Task: estimate the BLYP result for Cu4YLaO8 (I-4) (remark: doubtful: it includes the strain energy of another functional's geometry).
Answer: energy relative to the composition-weighted average of LaCu2O4 and YCu2O4 in their I41/a forms 2.421 meV/atom